DFT results

r²SCAN gives BaNiGe3 (I4mm) a calculated band gap Eg of 0.0 eV.
r²SCAN gives F10 Pb1 Ra4 (R3̄m, no. 166) a calculated band gap Eg of 5.2 eV.
HSE predicts that Br5 Na1 Np1 (C2/c, no. 15) has a calculated band gap Eg of 2.8 eV.
r²SCAN predicts that Ba1 Ga1 P1 Zn2 (I4mm, no. 107) has a calculated band gap Eg of 0.0 eV.